Computed values

## Si dangling bond back-bonded to three Si atoms near the SiO2/Si(001) interface, 0.7 Å into the Si from interface 2, total charge 0, reaction: Si-H → bare Si + H in a nearby bond
DFT (r2SCAN) results
remark: one path at one site in one model; the products have a lower arrangement; the same calculation in HSE06 missed its lab check
reverse activation energy: 0.29 eV
reaction energy ΔEr (EFS − EIS): 1.95 eV

## β-Si3N4(0001) with 6.0 NH2 and 6.0 NH per nm², etch step (*N)2ZrF2 + HF(g) → (*N)ZrF3 + *NH (HF breaking the Zr-N back bond; once the site has reacted with 1 HF; Zr in place of the reacting Si atom; the site also has a dative bond to *NH; the site also has a dative bond to *NH2), 1.50 nm² cell
r²SCAN+rVV10 results
remark: this method missed its lab check on barriers; a higher saddle may lie on the way; the saddle covers only a later part of the step; the saddle covers only part of the step; the saddle may be that of another motion
reverse activation energy: 0.79 eV

## otherwise H-covered Ge(110), reaction SiH2CH3* + H* → SiH2* + CH4(g) (elimination from an adsorbed fragment; the group's CH3 leaves with the other site's H) at two bonded surface atoms (Ge-SiH2CH3 and Ge-H), 1.36 nm² cell
rev-vdW-DF2//r²SCAN+rVV10 results
remark: not checked against measurements; other bonds change too
reverse barrier height with respect to the products in their adsorbed state: 1.48 eV

## alpha-Al2O3(0001) bearing 5.1 terminal OH/nm² and 5.1 bridging OH/nm², etch step *Al + *OH + HBr(g) → *Al-Br + H2O(g) (HBr turning OH into H2O), simulation cell of 1.37 nm²
rev-vdW-DF2//r²SCAN+rVV10 results
remark: not checked against measurements; a barrierless path may exist; a higher saddle may lie on the way; other bonds change too; the saddle covers only a later part of the step; the saddle covers only part of the step
energy barrier for the back reaction from the adsorbed product complex: 0.12 eV

## Ge dangling bond back-bonded to three Ge atoms near the HfO2/Ge(001) interface, 0.6 Å into the Ge from interface 1, the upper (001) face of Ge against HfO2, total charge 0, reaction: Ge• + HCl → Ge-Cl + H
DFT (r2SCAN) results
remark: one path at one site in one model; the released atom ends up bonded, not free; an end point may not be fully relaxed; more than one step, with one saddle converged; not checked against measurements
reverse activation energy: 0.45 eV

## a Si dangling bond (backed by two Si and one O) near the interface of Al2O3 on Si(001), 0.6 Å into the Si from interface 1, the upper (001) face of Si against Al2O3, total charge 0, reaction: Si-H → bare Si + H on a nearby anion
hybrid DFT (HSE06) results
remark: one path at one site in one model; the products have a lower arrangement; this method missed its lab check
reverse activation energy: 0.25 eV
reaction energy ΔEr (EFS − EIS): 1.72 eV

## bare Si(100), with buckled dimers (p(2×2)), etch step COF2(g) → COF (on 2 Si) + F (on 1 Si) (COF2 breaking its C-F bond), 1.18 nm² cell
HSE06-D3(BJ)//r²SCAN+rVV10 results
remark: not checked against measurements; the path starts from an adduct; the saddle covers only a later part of the step; the saddle covers only part of the step
reverse activation energy: 2.00 eV

## aminated monoclinic HfO2(001) surface carrying 3.8 μ-NH2 and 3.8 μ-OH groups per nm², etch step *Hf + *OH + HF(g) → *Hf-F + H2O(g) (HF turning OH into H2O), surface area of 1.06 nm² per cell
RPBE//r²SCAN+rVV10 results
remark: not checked against measurements; other bonds change too; the path doesn't form the gaseous product; the surface is metastable, as it has a lower form
energy barrier of the back reaction from the adsorbed products: 0.26 eV